Computed values

1. AlB2N3 (space group Cm), -1% uniaxial strain along [001]: HSE06@PBE computed band gap 4.07 eV
2. Li4YTaO6 (space group C2): revPBE (remark: doubtful: it includes the strain energy of another functional's geometry) energy of formation -2.51 eV per atom
3. La3YO6 (space group Pm), -1.5% biaxial strain in the (001) plane: r2SCAN meta-GGA volume 15.5 Å³ per atom
4. copper aluminum telluride, ultrathin sheet, +3% uniaxial strain in its plane, at right angles to a shortest lattice vector: PW91 ionization potential 4.56 eV